Computed values

Calculations on N_O in a-InGaZnO4 (charge state q = 0, N with one Zn neighbor at 1.95 Å and In neighbors at 2.09 and 2.14 Å) with r2SCAN meta-GGA (remark: a learned potential made the glass) yield a Bader charge q_Bader of that N of -1.05 e.
With DFT (PBEsol), we obtain for wurtzite ZnO with Be on 25% of the cation sites ((0001) film at +3% biaxial strain, one quasi-random Zn36Be12O48 cell) (remark: not checked against measurements) a thickness-extensional coupling factor squared, k_t² of 12.5 %.
Calculations on wz-ZnO with a cation-site Be concentration of 50% (zero stress, one Zn24Be24O48 special quasirandom structure (SQS)) with DFT-LDA (remark: not checked against measurements) yield an ε_⊥^S (static, E ⊥ c) of 8.57 and a static relative permittivity ε_r along c at constant strain of 9.15.
Calculations on HfO2 in space group Pca2₁ (No. 29) (biaxial strain -2% in the (101) film plane, domain-wall-free polarization switching through the t-phase) with r²SCAN+rVV10 yield a volume per cation at the transition state of 32.81 Å³ and a calculated electronic band gap (at the transition state) of 5.3 eV.
Calculations on an isolated neutral Br–Nb atom pair (collision treated classically, repulsive wall only, lowest state found, as a function of relative translational energy) with scalar-relativistic PBE0 (remark: not checked against measurements) yield a σ_m at 100 eV of 4.77 Å², a σ_m at 300 eV of 2.96 Å², a σ_m at 1000 eV of 1.55 Å² and a σ_m at 3000 eV of 0.821 Å².
Calculations on tetragonal molybdenum disilicide (space group I4/mmm, No. 139) (C11b, (110)[1-11] shear at constant hydrostatic stress σ_h = 2 GPa (tensile), other σ_ij relaxed, stress and strain referenced to the state under σ_h alone) with DFT (PBEsol) yield a shear stress (true) at 21% applied shear strain of 27.9 GPa, a shear stress (true) at 24.5% applied shear strain of 28.8 GPa, a shear stress (true) at 28% applied shear strain of 28.3 GPa and a shear stress (true) at 31.5% applied shear strain of 26.2 GPa.
Calculations on Fe_{Sn} in rutile tin dioxide (space group P42/mnm, No. 136) (charge 0, spin 2, about D2h symmetry, nucleus: Sn with 6 O at 2.05 to 2.12 Å, 3.7 Å from the atom with the most spin, mean of 4 alike) with PBEsol on HSE06 geometries (remark: the isotropic part lacks core polarization) yield a ¹¹⁹Sn isotropic hyperfine parameter of -10.2 MHz and an anisotropic ¹¹⁹Sn hyperfine coupling constant b (A∥ = a + 2b) of -0.95 MHz.
With HISS + one-dimensional multiphonon theory with HSE06 coupling, we obtain for interstitial Ta in diamond cubic Si (space group Fd-3m) (net spin 3 μB at charge +2 and 2 μB at charge +1) (remark: the spin is unsure; other routes probably dominate; such values missed their lab check badly, and real capture can be far faster) a direct multiphonon hole capture cross-section at 300 K, charge state +1 of 3e-21 cm².
Calculations on an N atom (in C7H11HfN; bonded to 2 C and Hf; accepting an H bond from O) of the adsorbed product of the step O-Hf(C5H5)(NMe2)2* + H → O-Hf(C5H5)(NMe2)* + HNMe2 (earlier: HfCp(NMe2)3 binds at O-H and loses NMe2 as HNMe2) on α-cristobalite SiO2(101) surface with 4.9 single silanol groups per nm² (adsorbed at a surface density of 0.61 × 10¹⁴ per cm²) with r²SCAN ΔSCF on r²SCAN+rVV10 geometries (remark: not checked against measurements; the product may have lower forms) yield a N 1s binding energy shift vs. N bound to 2 C and Hf in HfCp(NMe2)3 vapor of -0.04 eV, a N 1s core-level shift in the initial-state approximation, referenced to N bonded to 2 C and Hf in gaseous tris(dimethylamido)cyclopentadienylhafnium of 0.49 eV and a N 1s final-state shift with respect to N bonded to 2 C and Hf in the free HfCp(NMe2)3 molecule of -0.53 eV.
With PBE0-D3(BJ)//ωB97X-D3(BJ), we obtain for the gas-phase ion-pair formation e⁻ + MoCl4(OMe) → MoCl4⁻ + OCH3⁺ (rearranged) + e⁻ (remark: not checked against measurements) a thermodynamic energy threshold E_thr at 0 K of 6.79 eV.
Calculations on the dissociation of adsorbed CH3CNHCH2 into adsorbed CH3CNHCH and H on Ru(10-15) with RPBE//rev-vdW-DF2 (remark: not checked against measurements) yield a ΔE_rxn (species adsorbed separately) of 0.02 eV.
With B2GP-PLYP-D3(BJ)//ωB97X-D3(BJ), we obtain for gaseous CHCl2I (name: dichloroiodomethane) a vertical ionization potential of 9.79 eV and an ionization energy (adiabatic) of 9.72 eV.
With optB88-vdW//r²SCAN+rVV10, we obtain for the reaction Ru(EtCp)2 → Ru(EtCp)* + EtCp* (Ru(EtCp)2 = bis(ethylcyclopentadienyl)ruthenium) at a full inhibitor layer of butanethiol (bound by BuSH → C4H9S* + ½ H2; 5.9 per nm²), less one molecule per cell, on Mo(110) (clean surface) (1.54 nm² of surface per supercell) (remark: not checked against measurements; a product has no bond to the surface, and might desorb; the inhibitors move aside, over an unknown barrier) a final-state energy with products adsorbed, relative to reactants at infinite separation of 0.46 eV.
Calculations on Fe_{Si} in 4H-silicon carbide (lattice site of multiplicity 2 and Wyckoff letter b, bonded to 4 C, bond lengths averaging 1.89 Å) with DD-RSH-CAM (remark: this method missed its lab check) yield an upper limit of the stable charge-state range of 1 e.
With PBEsol + non-self-consistent spin-orbit coupling on rescaled r²SCAN geometries, we obtain for an isolated 1.02 nm thick (100) slab of cubic ruthenium monosilicide (space group Pm-3m, No. 221) (7-atomic-layer slab, Si termination on both surfaces, 300 K, current ∥ [011]) (remark: not checked against measurements; functionals differ widely on its moments) a ballistic Landauer conductance per width of 10.4 G₀/nm, a ballistic conductance normalised to cross-sectional area of 0.793 ×10¹⁵ S/m², an area-normalized ballistic conductance relative to bulk of 1.84 and a σ/σ_bulk (same constant τ) of 0.885.
Calculations on the gas-phase dissociation N2H4 → N2H3 + H (parent molecule: hydrazine) with PBE0-D3(BJ)//ωB97X-D3(BJ) (remark: not checked against measurements) yield a bond dissociation energy D_0 of 3.27 eV.